Calculated properties

r2SCAN + SOC run on ErBi2O4Br in P4/mmm, electrons finished: S (600 K, doping 1e+18 cm⁻³) = -431 μV/K, S (600 K, doping 1e+19 cm⁻³) = -239 μV/K, S (600 K, doping 1e+20 cm⁻³) = -86 μV/K
r2SCAN+U run on double perovskite Sr₂CoNbO₆ in Fm-3m finished: avg. on-site spring constant k of Sr = 103 N/m, avg. on-site spring constant k of Co = 445 N/m, avg. on-site spring constant k of Nb = 505 N/m, avg. on-site spring constant k of O = 215 N/m
HSE06 hybrid DFT run on Bi4Ge3O12 in I-43d, Ge 3d5/2 core level finished: core-level binding energy referenced to the VBM = 28.56 eV
r2SCAN+rVV10 run on HgBeTe₂ in Pna2₁, at 300 K finished: lattice thermal conductivity κL of an individual 100 nm crystallite along the a axis = 0.64 W m⁻¹ K⁻¹, intragrain lattice thermal conductivity along b for a grain size of 100 nm = 0.82 W m⁻¹ K⁻¹, lattice thermal conductivity along the c axis within a single 100 nm grain = 0.80 W m⁻¹ K⁻¹
r2SCAN+U run on MnPtSbO6 in C2/c, at 600 K finished: lattice thermal conductivity κL of an individual 100 nm crystallite along the a axis = 5.4 W m⁻¹ K⁻¹, intragrain lattice thermal conductivity along b for a grain size of 100 nm = 5.5 W m⁻¹ K⁻¹, lattice thermal conductivity along the c axis within a single 100 nm grain = 2.9 W m⁻¹ K⁻¹
r2SCAN meta-GGA run on Pb₄Zr₃TiO₁₂ in I4mm finished: slope of ω(P) for the highest-energy phonon = 3.2 cm-1/GPa, Grueneisen coefficient of the highest-lying vibrational mode = 0.43, bulk modulus B = 113 GPa
r2SCAN+rVV10 run on Y2Bi4S9 in P-3c1 finished: Y c-axis RMS displacement at 298 K = 0.103 Å, u_rms of Y perpendicular to c at 298 K = 0.103 Å, Bi c-axis RMS displacement at 298 K = 0.112 Å, u_rms of Bi perpendicular to c at 298 K = 0.115 Å, S c-axis RMS displacement at 298 K = 0.119 Å, u_rms of S perpendicular to c at 298 K = 0.113 Å
r2SCAN meta-GGA run on AgPt2Se3 in P-3m1, at 300 K finished: lattice component of thermal conductivity (κl) = 2.1 W m⁻¹ K⁻¹, κ_lat without phonon-isotope scattering = 2.1 W m⁻¹ K⁻¹, phonon thermal conductivity for a grain size of 100 nm = 1.6 W m⁻¹ K⁻¹, phononic thermal diffusivity = 1.1 mm²/s, CV per unit volume = 1.90 MJ/(m³ K), heat-capacity-weighted anharmonic linewidth (% of frequency) = 1.5
r2SCAN+rVV10 run on HgGaSbTe in R3m (remark: may be too low, without LO-TO splitting) finished: upper limit of the phonon spectrum = 213 cm^-1
HSE06 hybrid DFT run on RbNdSe₂ in R-3m, hole carriers finished: S (900 K, doping 1e+18 cm⁻³) = 702 μV/K, S (900 K, doping 1e+19 cm⁻³) = 504 μV/K, S (900 K, doping 1e+20 cm⁻³) = 310 μV/K, S (900 K, doping 1e+21 cm⁻³) = 147 μV/K
r2SCAN + SOC run on BiInS₂ in C2/m, electrons in the conduction band (remark: The undoped crystal's own electrons and holes change the coefficient by 10 μV/K or more up to 10²⁰ per cm³ at 300 K, up to 10²⁰ at 600 K and up to 10²¹ at 900 K, and the second set's often at heavier doping and lower temperature too. Those values, of which some even have their sign reversed, hang on the overlap, and on giving electrons and holes the same relaxation time. r2SCAN can close a real gap. HSE06 gives these bands no gap) finished: peak relaxation-time-normalized power factor at 300 K = 8.2 ×10¹⁰ W/(m K² s), peak relaxation-time-normalized power factor at 600 K = 20 ×10¹⁰ W/(m K² s), peak relaxation-time-normalized power factor at 900 K = 24 ×10¹⁰ W/(m K² s)
r2SCAN+rVV10 run on BaCa₂Te₃ in P-3m1, at 600 K finished: Λ_median of heat-carrying phonons = 12 nm, median speed of heat-carrying phonons = 1.8 km/s, thermal-conductivity-weighted median phonon lifetime = 6.5 ps
r2SCAN + SOC run on BaMgF₄ in Cmcm, electrons in the conduction band finished: S (900 K, doping 1e+18 cm⁻³) = -551 μV/K, S (900 K, doping 1e+19 cm⁻³) = -354 μV/K, S (900 K, doping 1e+20 cm⁻³) = -169 μV/K
r2SCAN + SOC run on CuHg₂AlTe₄ in Pmn2₁, hole carriers (remark: The undoped crystal's own electrons and holes change the coefficient by 10 μV/K or more up to 10¹⁸ per cm³ at 600 K and up to 10¹⁹ at 900 K, and the second set's often at heavier doping and lower temperature too. Those values, of which some even have their sign reversed, hang on the gap, and on giving electrons and holes the same relaxation time. r2SCAN usually makes a gap too narrow. HSE06 gives these bands a gap of 0.80 eV) finished: S (900 K, doping 1e+18 cm⁻³) = -136 μV/K, S (900 K, doping 1e+19 cm⁻³) = 297 μV/K, S (900 K, doping 1e+20 cm⁻³) = 228 μV/K, S (900 K, doping 1e+21 cm⁻³) = 79 μV/K
r2SCAN meta-GGA run on Ba₃SiO₅ in I4/mcm, Ba 3d core level, reference: barium, in space group 229 finished: core-level binding energy referenced to the VBM = 778.86 eV, core-level shift (CLS) = -1.64 eV, initial-state component of the XPS chemical shift = -3.56 eV, screening contribution to ΔEB = 1.92 eV
r2SCAN+U run on MnInO₃ in P6₃/mmc, In 3d5/2 core level finished: core-level binding energy referenced to the VBM = 443.87 eV